Computed values

When GdNiAl (P-62m) is calculated with r2SCAN, the v_t (polycrystal) is 2.246 km s⁻¹ and the elastic Debye temperature θ_D is 284.2 K. When a neutral vacant chlorine site in ordered K0.5Li0.5CuCl2 (I222) (32-atom simulation cell) is calculated with PBEsol (remark: doubtful: the result may have an error that comes from the set-up or the analysis), the largest single-site spin moment (m_max) is 0.138 μB. We ran HSE06 on the (110) surface of InNiGe (F-43m) (8.4 Å film) and found that its calculated electronic band gap is 0.0 eV. We ran vdW-DF3-opt2 on sulfur on the selenium site (site 3 of 4) in HfZr2TaSe8 (P2/m) (on 1 of 16 sublattice sites) and found that its substitution energy is -0.5 eV. We ran PBEsol+DMFT on NbAsSe (Immm) and found that its calculated electronic band gap is 0.0 eV. We ran PBEsol on a (10-10)-oriented surface of Rh2Ni (P-3m1) (slab thickness = 6.8 Å) and found that its calculated electronic band gap is 0.0 eV. We ran HSE06 on a neutral vacant fluorine site (site 3 of 3) in CsY2F7 (Cmmm) (40-atom cell, chemical potentials of the pure elements) and found that its formation enthalpy is 6.6 eV. When Ba2SnTiO6 (Fm-3m) is calculated with HSE06, the calculated maximum bandgap in the neighbourhood of the Fermi energy is 4.445 eV and the calculated energy separation between the highest filled and lowest empty states is 4.445 eV. We ran HSE06 on Ag7Cu3 (P4/mmm) (remark: doubtful: it includes the strain energy of another functional's geometry) and found that its enthalpy of formation is 0.0 eV/atom. We ran MACE-MPA-0+D3(BJ) (machine-learned potential) on LaAuO (P4/nmm) and found that its elastic stiffness constant C44 is 29.89 GPa and its VRH Poisson's ratio is 0.335. We ran r2SCAN on LaPtGe3 (P2/m) and found that its cell volume per atom is 21 A^3/atom. We ran HSE06 on a (10-11)-oriented surface of Sc3Zr2N4 (R-3m) (slab thickness = 5.5 Å) and found that its density of states within about 0.2 eV of the Fermi energy is 0.280 states/eV per atom. We ran HSE06 on arsenic on the nitrogen site (next to 4 Hf) in LaCuHf2N4 (Cmcm) (on 1 of 16 sublattice sites) and found that its calculated maximum bandgap in the neighbourhood of the Fermi energy is 0.909 eV and its calculated energy separation between the highest filled and lowest empty states is 0.909 eV. When lithium on the gold site (9-fold site) in BaAu3Si (I4mm) (on 1 of 15 sublattice sites) is calculated with PBEsol, the density of states within about 0.4 eV of the Fermi energy is 0.413 states/eV per atom. We ran r2SCAN on a neutral titanium-on-scandium antisite in ScTi2Ir9 (P4/mmm) (48-atom simulation cell) and found that its mean radial shift ⟨Δr⟩ of the defect's first neighbours (negative if inward) is -0.041 Å and its maximum host-atom displacement is 0.044 Å. When a (010)-oriented surface of ordered CdS0.2Se0.4Te0.4 (Cm) (slab thickness = 4.4 Å) is calculated with HISS, the calculated electronic band gap is 3.1 eV. We ran r2SCAN on a (110)-oriented surface of strontium carbonate (Ama2) (slab thickness = 8.0 Å) and found that its IP is 5.6 eV. When Fe6Co2Pd3Ni (P4mm) is calculated with EAM (force field) (remark: doubtful: it relaxed to a cell whose proportions differ from the given one's by over 8%), the elastic stiffness constant C44 is 102.5 GPa and the VRH Poisson's ratio is 0.390. When a (100)-oriented surface of Pb4AsI5 (C2/m) (slab thickness = 9.6 Å) is calculated with TASK, the conduction band minimum below the vacuum level is 3.2 eV. When a neutral vacant tantalum site (11-fold site) in Ta5Ni4P4 (P-1) (26-atom simulation cell) is calculated with PBEsol, the density of states within about 0.4 eV of the Fermi energy is 0.499 states/eV per atom. When TaW5Mo6 (Immm) is calculated with SevenNet-l3i5 (machine-learned potential), the bulk modulus is 277 GPa. We ran r2SCAN on indium on the gallium site in orthorhombic lanthanum gallium oxide (on 1 of 8 sublattice sites) and found that its substitution energy is 1.3 eV. When CdInGaSe2Te2 (C2) is calculated with HSE06, the calculated electronic band gap is 1.8 eV. When nickel on the platinum site in PtPd6Au (P4/mmm) (on 1 of 4 sublattice sites) is calculated with r²SCAN+rVV10, the density of states within about 0.4 eV of the Fermi energy is 1.200 states/eV per atom, the spin polarization P close to the Fermi level is -32.62 %, the total spin magnetic moment of the cell is 10.76 μB and the largest single-site spin moment (m_max) is 1.221 μB. We ran optB86b-vdW+SOC on SrCrNiP2 (I-4m2) and found that its density of states within about 0.2 eV of the Fermi energy is 0.618 states/eV per atom. We ran PBEsol on a (100)-oriented surface of Ga8Al3 (C2/m) (slab thickness = 12.8 Å) (remark: doubtful) and found that its density of states within about 0.2 eV of the Fermi energy is 0.362 states/eV per atom. We ran HSE06 on ordered Rb2KAs0.75P0.25 (Imm2) and found that its enthalpy of formation is -0.3 eV/atom. We ran r2SCAN on SnSb3 (Pmm2) and found that its density of states within about 0.4 eV of the Fermi energy is 0.408 states/eV per atom. We ran PBEsol on Pt4As7N (R3) and found that its ρ_calc is 10.79 g/cm³, its mean NN distance is 2.325 Å, its lattice parameter a is 8.276 Å, its unit cell dimension c is 10.26 Å, its ⟨d_NN⟩ for N is 1.947 Å and its ⟨d_NN⟩ for As is 2.324 Å. When a neutral Pt vacancy (5-fold site) in Sr2Pt3Ga4Sn (P-4m2) (30-atom cell, from the pure elements) is calculated with optB88-vdW (remark: doubtful: it includes the strain energy of another functional's geometry), the formation enthalpy is 2.2 eV. When I substituting for Se in HfSe (I41md) (1 in 18) is calculated with PET-OMat-S (machine-learned potential), the substitution energy is 2.9 eV. When the (010) surface of Ag2Al (P21/m) (6.0 Å film) is calculated with PBEsol, the density of states within about 0.2 eV of the Fermi energy is 0.305 states/eV per atom.